FeTaTe4 (Pmn21): theory against experiment

### Density
| source | value | notes |
|---|---|---|
| r²SCAN+rVV10 | 8.05 g/cm³ | calculated |
| measured | 8.35 g/cm³ | β, single crystal, 295 K, crystal partly transformed by heating to 450 °C, poor refinement, single-crystal X-ray diffraction |